DFT results

Sn6Ni2Co [I4/mmm] (-0.8% biaxial strain in the (001) plane) was studied in DFT-PBEsol, where its unit cell dimension a equals 4.325 angstrom, its c equals 18.63 angstrom, its mass density equals 8.471 g/cm³, its average nearest-neighbor distance ⟨dNN⟩ equals 2.652 angstrom, its shortest Sn–neighbor distance in the first coordination shell equals 2.647 angstrom and its d_max from Sn to its first coordination shell equals 3.129 angstrom.
Within DFT (r2SCAN), ZrSi3O8 [P3] (+0.8% uniaxial strain along [0001]) is found to have a unit cell dimension a of 5.270 angstrom, a c of 9.214 angstrom, a mass density of 2.274 g/cm³, an average nearest-neighbor distance ⟨dNN⟩ of 1.641 angstrom, a shortest O–neighbor distance in the first coordination shell of 1.606 angstrom and a d_max from O to its first coordination shell of 1.622 angstrom.
Within DFT-PBEsol, MnO [R-3m] is found to have a unit cell dimension a of 3.146 angstrom, a c of 7.284 angstrom, a mass density of 5.662 g/cm³, an average nearest-neighbor distance ⟨dNN⟩ of 2.184 angstrom, a shortest O–neighbor distance in the first coordination shell of 2.184 angstrom and a d_max from O to its first coordination shell of 2.184 angstrom. In the lab, it shows a = 4.45 Å (NaCl type, rhombohedrally distorted). In the lab, MnO (Fm-3m) shows a density of 5.46 g/cm³ (298 K).
wurtzite cadmium selenide [P6_3mc] was studied in DFT-PBE, where its unit cell dimension a equals 4.387 angstrom, its c equals 7.160 angstrom, its mass density equals 5.325 g/cm³ and its average nearest-neighbor distance ⟨dNN⟩ equals 2.685 angstrom. Measurements on it find a = 4.299, c = 7.01 Å (wurtzite, 298 K) and a density of 5.66 g/cm³.
Cs2BiSbO4 [C2] was studied in DFT-PBE, where its unit cell dimension a equals 8.377 angstrom, its lattice parameter b equals 9.956 angstrom, its c equals 5.891 angstrom, its mass density equals 5.339 g/cm³, its average nearest-neighbor distance ⟨dNN⟩ equals 2.288 angstrom and its lattice parameter β (conventional cell) equals 123.2 degrees.
Zn2SSe [P3m1] (+1.2% biaxial strain in the (0001) plane) was studied in DFT-PBEsol, where its unit cell dimension a equals 3.932 angstrom, its c equals 18.94 angstrom, its mass density equals 4.748 g/cm³, its average nearest-neighbor distance ⟨dNN⟩ equals 2.366 angstrom, its shortest Zn–neighbor distance in the first coordination shell equals 2.320 angstrom and its d_max from Zn to its first coordination shell equals 2.452 angstrom.
Within DFT-PBEsol, W2MoS9 [Cmmm] is found to have a unit cell dimension a of 9.032 angstrom, a lattice parameter b of 15.64 angstrom, a c of 4.634 angstrom, a mass density of 3.817 g/cm³, an average nearest-neighbor distance ⟨dNN⟩ of 2.320 angstrom and a shortest W–neighbor distance in the first coordination shell of 2.316 angstrom.
Within DFT-PBE, a 2D sheet of Ge2TeSe is found to have a unit cell dimension a of 4.104 angstrom, a lattice parameter b of 4.365 angstrom, an average nearest-neighbor distance ⟨dNN⟩ of 2.621 angstrom and an out-of-plane distance between the outermost atoms of 2.823 angstrom.